First-principles data

We ran PET-OMAD-S+D3(BJ) (machine-learned potential) on a sheet of ZrS2 (-1.5% uniaxial strain along a shortest lattice vector) and found that its elastic strain energy is 1.991 meV atom⁻¹ and its σ_2D (uniaxial, tensile positive) is -1.147 N/m.
We ran DFT-PBEsol on PtRhRu2 in P3m1 (-2.4% uniaxial strain along [1-100]) and found that its elastic strain energy is 11.22 meV atom⁻¹ and its σ_uniaxial (tensile > 0) is -11.13 GPa.
When Al3TaHfC4 in P-6m2 (+1.6% uniaxial strain along [1-100], other dimensions held) is calculated with SevenNet-l3i5 (machine-learned potential), the elastic strain energy is 3.230 meV atom⁻¹ and the σ_uniaxial (tensile > 0) is 5.567 GPa.
We ran PBE+D3(BJ) on ZnCdO2 in R3m (+1% biaxial strain in the (0001) plane) and found that its elastic strain energy is 1.341 meV atom⁻¹ and its direction-averaged in-plane stress σ_ip (positive for tension) is 1.515 GPa.
We ran DFT-PBEsol on anatase TiO2 in I41/amd (+3% shear strain between [110] and [001]) and found that its elastic strain energy is 1.477 meV atom⁻¹ and its shear stress is 1.391 GPa.
We ran PET-OMat-S (machine-learned potential) on Mg2NiCd2Zn in F222 (+1% uniaxial strain along [100]) and found that its elastic strain energy is 0.376 meV atom⁻¹ and its σ_uniaxial (tensile > 0) is 0.649 GPa.
We ran MACE-MPA-0 (machine-learned potential) on InAu in P4/mmm (+3% uniaxial strain along [001], other dimensions held) and found that its elastic strain energy is 3.649 meV atom⁻¹ and its σ_uniaxial (tensile > 0) is 1.683 GPa.
When Mo5B2Si in I4/mcm (-1.2% biaxial strain in the (001) plane) is calculated with MACE-MPA-0 (machine-learned potential), the elastic strain energy is 6.118 meV atom⁻¹ and the direction-averaged in-plane stress σ_ip (positive for tension) is -6.618 GPa.
When SrAl2Si2 in P-3m1 (+1.5% biaxial strain in the (0001) plane) is calculated with PET-MAD-S 1.6 (machine-learned potential), the elastic strain energy is 4.119 meV atom⁻¹ and the direction-averaged in-plane stress σ_ip (positive for tension) is 1.881 GPa.
When a 2D sheet of WS2 (+1% uniaxial strain in its plane, at right angles to a shortest lattice vector) is calculated with DFT-PBEsol, the elastic strain energy is 1.217 meV atom⁻¹ and the σ_2D (uniaxial, tensile positive) is 1.442 N/m.
We ran GFN1-xTB (tight binding) on V3Ti2HfN6 in C2/m (+2% uniaxial strain along [001], other dimensions held) (remark: doubtful: it relaxed to a cell whose proportions differ from the given one's by over 8%) and found that its elastic strain energy is 3.855 meV atom⁻¹ and its σ_uniaxial (tensile > 0) is 6.259 GPa.
We ran optB88-vdW on 2H-WSe2 in P63/mmc (+2% biaxial strain in the (0001) plane) and found that its elastic strain energy is 10.71 meV atom⁻¹ and its direction-averaged in-plane stress σ_ip (positive for tension) is 4.002 GPa.